Simulation summary

- monoclinic ZrO₂, Fe dopant on a Zr site, charge +1, spin 5/2, about C1 symmetry, nucleus: Zr with 7 O at 2.04 to 2.29 Å, 3.15 Å from the atom with the most spin: HSE06 hybrid DFT (remark: hardly checked against measurements for such a metal; the isotropic part is numerically unsure by about 3 MHz; the isotropic part lacks core polarization) ⁹¹Zr isotropic hyperfine coupling constant -2.71 MHz